* orthorhombic CoNb<sub>2</sub>NiV<sub>2</sub> (space group Amm2, no. 38): r2SCAN D(E<sub>F</sub>) 0.93 per eV per atom
* orthorhombic B<sub>3</sub>Rh<sub>4</sub>Zn (space group Pmmm, no. 47): r2SCAN D(E<sub>F</sub>) 0.27 per eV per atom
* orthorhombic AuInTi<sub>4</sub> (space group Cmmm, no. 65): r2SCAN D(E<sub>F</sub>) 0.63 per eV per atom
* trigonal AlLa<sub>2</sub>Ni<sub>6</sub> (space group P-3m1, no. 164): r2SCAN D(E<sub>F</sub>) 0.33 per eV per atom
* orthorhombic AuCu<sub>2</sub>Mg (space group Pmmn, no. 59): r2SCAN D(E<sub>F</sub>) 0.28 per eV per atom
* Nb4W5 (space group I4/mmm): r2SCAN D(E<sub>F</sub>) 0.52 per eV per atom
* Ti4PdSi (space group P4/mcc): r2SCAN D(E<sub>F</sub>) 0.63 per eV per atom
* tetragonal Ir<sub>4</sub>SbSn<sub>3</sub>Sr<sub>2</sub> (space group P-4m2, no. 115): r2SCAN D(E<sub>F</sub>) 0.47 per eV per atom